DFT results

low-density amorphous InGaZnO4 (5.53 g/cm³), O atom (bonded to 3 Ga; 3.29 Å from the defect) at an O vacancy holding one H (charge +1; as H on metal; the missing O was bonded to 1 Ga and 2 Zn; nearest metals Zn at 2.1 Å, Ga at 2.2 Å, Zn at 2.5 Å, Zn at 3.3 Å and Ga at 3.8 Å) by LAK on r²SCAN geometries (remark: such values missed their lab check; a learned potential made the glass; includes a lasting rearrangement of the glass) → ¹⁷O quadrupole coupling constant (C_Q) 4.05 MHz
a-InGaZnO (In:Ga:Zn = 1:4:1), O atom (bonded to 1 In and 2 Ga; 3.38 Å from the defect) at interstitial H (charge -1; as H on metal; nearest metals Ga at 1.6 Å, Ga at 2.2 Å, Ga at 3.2 Å, Ga at 3.3 Å and In at 3.4 Å) by LAK on r²SCAN geometries (remark: such values missed their lab check; a learned potential made the glass; usually not the lowest form at this charge; includes a lasting rearrangement of the glass) → ¹⁷O quadrupole coupling constant (C_Q) 5.10 MHz